First-principles data

rhombohedral SbSiTe3 [No. 148] / PBEsol / formation energy: -0.10 eV/atom
chalcopyrite-type ZnSnP2 / G0W0 with spin-orbit coupling / computed band gap: 1.64 eV; vs experimental value: band gap 1.45 eV (chalcopyrite)